DFT-LDA run on GaPOS3 in P1, substitutional Cl on the O site (Cl(O)), Cl doping level: 25% finished: net magnetic moment of the simulation cell (spin only) = 1 μB, largest atomic spin magnetic moment = 0.218 μB
r²SCAN run on W2MoVO8(010) in Cmm2, 6.8-Å-thick slab finished: largest atomic spin magnetic moment = 1.417 μB
BLYP+D3(BJ) run on Cd2B2O5 in P-1, substitutional Cu on the Cd site (Cu(Cd)) (site 2 of 2), 1 out of 8 finished: net magnetic moment of the simulation cell (spin only) = 1 μB, largest atomic spin magnetic moment = 0.602 μB
GGA-PBEsol run on Fe3Co2Ni3(110) in P4mm, 8.6-Å-thick slab finished: workfunction = 4.73 eV
MACE-MPA-0 (machine-learned potential) run on Sc2In3GaN6 in C2/m, neutral antisite In on the Sc sublattice (In(Sc)), 36-atom supercell, elemental reference states finished: formation energy E_f = 4.25 eV
PBEsol+D3(BJ)-ATM run on Hf3TiIr2Al16 in I4mm finished: cell volume per atom = 16.1 Å³ per atom
r2SCAN+rVV10 run on Ti3Ir2NiIn2Al(010) in Amm2, 12.6-Å-thick slab finished: workfunction = 4.49 eV
GGA-PBEsol run on Ti2WCu in P4/mmm finished: electronic density of states near the Fermi level (within about 0.4 eV) = 0.978 states/eV per atom
HSE06+D3(BJ) run on Ta3TeI7 in P6_3mc (remark: doubtful) finished: hole effective mass (harmonic mean over directions) = 2.914 m0
GGA-PBEsol run on Ti6AuAs2 in P-62m finished: lowest Γ-point phonon frequency excluding acoustic modes (imaginary reported as negative) = 106.7 cm^-1
r²SCAN run on Li2BF5 in Fddd finished: calculated largest energy gap near the Fermi level = 8.640 eV, calculated E_gap (HOMO-LUMO) = 8.640 eV
GGA-PBEsol run on NiAl7 in Fm-3m (remark: doubtful) finished: electronic density of states near the Fermi level (within about 0.4 eV) = 0.465 states/eV per atom